First-principles data

- rhombohedral Ru₂BiTiO₆ (R3, No. 146): r2SCAN+rVV10 calculated energy gap 0.00 eV
- hexagonal CoSe (cobalt(II) selenide) (P6₃/mmc, No. 194): DFT-PBEsol calculated energy gap 0.00 eV